{"compound": "In5 P4 Sb1", "space_group": "Cm, monoclinic", "system": "neutral native In interstitial (In_i), 30-atom cell, from the pure elements", "method": "DFT (PBE)", "formation energy [eV]": 2.18}
{"compound": "As4 Li1 Na1 Sn4", "space_group": "P-1, triclinic", "system": "Sb at the Sn position (Sb_Sn) (site 1 of 2), 1 in 12", "method": "r2SCAN meta-GGA", "substitution energy [eV]": -0.05}
{"compound": "bismuth antimonide (BiSb)", "space_group": "R3m, rhombohedral", "system": "(11-20) surface plane, 6.7 Å film", "method": "DFT (PBE)", "mean distance to the nearest neighbour [Å]": 2.879, "distance between the film's outermost nuclei [Å]": 4.225, "shortest distance between two atoms [Å]": 2.776}
{"compound": "B4AsN3", "space_group": "P-43m", "method": "DFT-LDA", "shear modulus (Hill average) [GPa]": 254.6, "Young's modulus (Hill average) [GPa]": 584.9, "energy of mixing from BAs and BN in the F-43m structure [meV/atom]": 657.5, "Poisson's ratio (Hill average)": 0.149, "Vickers hardness (empirical estimate) [GPa]": 38.44, "longitudinal speed of sound in a polycrystal [km/s]": 11.78}
{"compound": "B1 chromium mononitride (110) surface", "system": "4.3 Å film", "method": "PBE+D2", "remark": "not the ground state", "work function [eV]": 4.55}
{"compound": "In2 Se1 Te1", "space_group": "P3m1, trigonal", "system": "two-dimensional structure, 3 layers", "method": "HSE06@PBE", "calculated smallest direct gap [eV]": 1.175}
{"compound": "Mg1 O2 Zn1", "space_group": "R-3m, rhombohedral", "system": "neutral Mg vacancy (V_Mg), under -1.6% of biaxial strain in the (0001) plane ({111} on the underlying cubic axes), 28-atom cell", "method": "DFT (PBE)", "remark": "doubtful: the moment doesn't fit the electron count, so bands are partly filled on this k-mesh", "net spin moment of the cell [μB]": 1.059, "largest spin moment on one atom [μB]": 0.088}
{"compound": "Mo1 O1 S3 W1", "space_group": "Amm2, orthorhombic", "method": "r2SCAN meta-GGA", "formation energy [eV/atom]": -0.81}